Computed values

At the DFT (r2SCAN) level, Mg₃Ge₂ [P4₃2₁2] shows an electronic density of states near the Fermi level (within about 0.4 eV) of 0.262 states/eV per atom.
At the vdW-DF2 level, Au₆Ag₂Zn₃ [C2/m] (remark: doubtful: it includes the strain energy of another functional's geometry) shows a formation enthalpy of 0.03 eV per atom.
At the DFT (LDA) level, a neutral Li interstitial in SnSi₆ [C2/m] (42-atom cell) shows a computed electronic gap between occupied and empty levels of 0.000 eV.
According to DFT (r2SCAN), O-site N (6-fold site) in Cs₂CaCd₂O₄ [C2/m] (1 in 12) has a substitution energy E_sub of 4.79 eV.
At the DFT (r2SCAN) level, the (001) TiVGe surface [I4/mmm] (20.8 Å film) shows a work function φ of 3.45 eV.
At the PET-OMAD-S (machine-learned potential) level, P-site Ge (site 4 of 5) in B₆P₅Sb [Cm] (1 in 10) shows a substitution energy E_sub of 1.66 eV.
At the BEEF-vdW level, a neutral Pb-on-Te antisite (next to 3 Cd, 2 Pb and 1 Sn) in PbCdSnTe3 [P1] (36-atom cell, from the pure elements) (remark: doubtful: it includes the strain energy of another functional's geometry) shows a defect formation enthalpy ΔHf of 1.60 eV.
At the hybrid DFT (HSE06) level, a neutral Ir-on-Y antisite in Y₂Ir₃Zn [R3̄m] (24-atom cell, from the pure elements) (remark: doubtful: it includes the strain energy of another functional's geometry) shows a defect formation enthalpy ΔHf of 2.78 eV.